{"formula": "Cd3ZnTe4", "sg": "Pm", "case": "In substituting for Cd (site 1 of 3), 1 in 12", "xc": "GGA-PBEsol", "remark": "doubtful", "total spin moment ms of the cell [Bohr magnetons]": 0.248, "maximum site-projected spin moment [Bohr magnetons]": 0.053}
{"formula": "Mg2Cd3S5", "sg": "R3m", "case": "neutral Mg vacancy (site 1 of 2), 30-atom cell", "xc": "r²SCAN", "average nearest-neighbor outward relaxation at the defect site [Å]": 0.077, "max. displacement of host atoms [Å]": 0.176}
{"formula": "ordered In0.25Al0.75As0.75Sb0.25", "sg": "P3m1, no. 156", "case": "neutral As on the Sb site, 32-atom simulation cell", "xc": "GW (G₀W₀@r2SCAN)", "theoretical maximum bandgap in the neighbourhood of the Fermi energy [eV]": 1.424, "theoretical highest occupied to lowest unoccupied eigenvalue gap [eV]": 1.424}
{"formula": "CsInBr3", "sg": "Fm-3m, no. 225", "xc": "HSE", "average volume per atom [Å³/atom]": 39}
{"formula": "MnPt3O8", "sg": "R-3m, no. 166", "case": "2D slab, 1L nanosheet", "xc": "rVV10", "remark": "not the ground state", "maximum site-projected spin moment [Bohr magnetons]": 2.807}
{"formula": "ZrS3 (zirconium trisulfide)", "sg": "P21/m, no. 11", "case": "La substituting for Zr, substituted fraction x = 1/8", "xc": "r2SCAN+D3(BJ)", "total spin moment ms of the cell [Bohr magnetons]": 1, "maximum site-projected spin moment [Bohr magnetons]": 0.071}
{"formula": "Hf5CN4", "sg": "I4/mmm", "case": "neutral N vacancy (site 1 of 2), 50-atom cell", "xc": "r²SCAN", "average nearest-neighbor outward relaxation at the defect site [Å]": 0.036, "max. displacement of host atoms [Å]": 0.062}
{"formula": "SnGe6S3Te4", "sg": "Cm, no. 8", "xc": "ωB97X", "theoretical maximum bandgap in the neighbourhood of the Fermi energy [eV]": 4.347, "theoretical highest occupied to lowest unoccupied eigenvalue gap [eV]": 4.347}
{"formula": "InBi4Te7", "sg": "P-3m1, no. 164", "case": "W substituting for Bi (site 1 of 2), W doping level: 8.33%", "xc": "rev-vdW-DF2", "near-Fermi-level density of states (DOS, window half-width ≈ 0.4 eV) [states/eV per atom]": 0.203}
{"formula": "Rh7Co2", "sg": "P-31m, no. 162", "case": "neutral Co vacancy, 27-site supercell, μ_Rh at the Rh-rich limit", "xc": "HSE", "remark": "not the ground state; doubtful: it includes the strain energy of another functional's geometry", "E_f [eV]": 2.0}
{"formula": "Y2Ag2Sn", "sg": "P4/mbm, no. 127", "case": "(1 0 0) surface, 3.8 Å thick layer", "xc": "r²SCAN", "average nearest-neighbor distance ⟨dNN⟩ [Å]": 3.019, "film thickness (nucleus to nucleus) [Å]": 2.781, "minimum interatomic distance [Å]": 3.010}
{"formula": "Cu5Zn4Sn", "sg": "P4/mmm, no. 123", "xc": "TM", "near-Fermi-level density of states (DOS, window half-width ≈ 0.4 eV) [states/eV per atom]": 0.255}
{"formula": "Ti2MnTe6", "case": "sheet", "xc": "r²SCAN", "lattice parameter along the a axis [Å]": 3.823, "unit-cell edge length b [Å]": 19.70, "out-of-plane distance between the outermost atoms [Å]": 3.479}
{"formula": "Hf2ZrNbN3", "sg": "R3m, no. 160", "case": "(11-20) surface, 6.3 Å thick layer", "xc": "BEEF-vdW", "remark": "doubtful: it includes the strain energy of another functional's geometry", "γ_surf [J m-2]": 2.2}
{"formula": "Zr3SeS", "sg": "Cmcm", "xc": "GGA-PBEsol", "vt (polycrystal) [km s⁻¹]": 2.944, "elastic-constant Debye temperature TD [K]": 359.2}
{"formula": "FeCo3PtNi3", "sg": "P2/m", "case": "Mn substituting for Co (next to 2 Co, 2 Fe, 6 Ni and 2 Pt), 1 in 12", "xc": "r²SCAN", "near-Fermi-level density of states (DOS, window half-width ≈ 0.4 eV) [states/eV per atom]": 0.799, "spin polarisation of the electronic states near the Fermi level [%]": -64.49, "total spin moment ms of the cell [Bohr magnetons]": 46.23, "maximum site-projected spin moment [Bohr magnetons]": 3.654}